When F₆K₂PuTl [P2₁/c, #14] is calculated with r2SCAN+U, the Pu local moment is 4.37 μB.
We ran r²SCAN on hafnium monosulfide (HfS) [I4₁md, #109] and found that its electron DOS effective mass is 1.7 m0, its N_c at 300 K is 5.5e+19 cm⁻³, its energy offset of the second conduction band from the first is 0.35 eV, its hole effective mass is 0.14 m0, its hole density-of-states effective mass is 0.36 m0 and its valence-band effective DOS at 300 K is 5.5e+18 cm⁻³.